{"formula": "HgPbSTe", "sg": "R3m", "xc": "DFT (PBE)", "formation energy [eV/atom]": -0.27}
{"formula": "TaNb₃VN₅", "sg": "R3m", "xc": "DFT (PBEsol)", "formation energy [eV/atom]": -1.16}
{"formula": "TaSi₃C₄", "sg": "P3m1", "xc": "DFT (r2SCAN)", "formation energy [eV/atom]": -0.21}
{"formula": "NiPtAg₂Co₄", "sg": "P4/mmm", "xc": "DFT (PBE)", "remark": "doubtful: it includes the strain energy of another functional's geometry", "formation energy [eV/atom]": 0.36}
{"formula": "GaAl4BN6", "sg": "Cm", "xc": "revPBE+D3(BJ)", "remark": "doubtful: it includes the strain energy of another functional's geometry", "formation energy [eV/atom]": -1.04}
{"formula": "Sb₃As₅O₁₂", "sg": "P1", "xc": "PBE+D3(BJ)", "formation energy [eV/atom]": -1.26}
{"formula": "Ga₅P₃As₂", "sg": "R3m", "xc": "vdW-DF-C09", "formation energy [eV/atom]": -0.35}
{"formula": "YLuAl2O6", "sg": "I-42m", "xc": "MACE-MPA-0 (machine-learned potential)", "formation energy [eV/atom]": -3.42}
{"formula": "La₂TiBiO₆", "sg": "R3", "xc": "SevenNet-0 (machine-learned potential)", "formation energy [eV/atom]": -2.78}
{"formula": "Mg₂AsTe₂", "sg": "P6₃/mmc", "xc": "PBE+D3(BJ)", "formation energy [eV/atom]": -0.29}
{"formula": "Nb₃Co₂NiSi₃", "sg": "P3m1", "xc": "DFT (r2SCAN)", "remark": "doubtful: it includes the strain energy of another functional's geometry", "formation energy [eV/atom]": -0.30}
{"formula": "brookite TiO2", "sg": "Pbca", "measured": "formation enthalpy -941.8 kJ/mol (brookite, 298 K)", "xc": "DFT (PBE)", "formation energy [eV/atom]": -3.01}
{"formula": "ScAlN₂", "sg": "P4/mmm", "xc": "DFT (PBE)", "formation energy [eV/atom]": -1.39}
{"formula": "Tm₂Mn₁₂P₇", "sg": "P6̄", "xc": "DFT (PBE)", "formation energy [eV/atom]": -0.72}
{"formula": "Ni₁₂HgAl₃", "sg": "P4/mmm", "xc": "DFT (PBE)", "formation energy [eV/atom]": -0.27}
{"formula": "Ba2CoMoO6", "sg": "P4/mmm", "xc": "PW91", "remark": "doubtful: it includes the strain energy of another functional's geometry", "formation energy [eV/atom]": -2.29}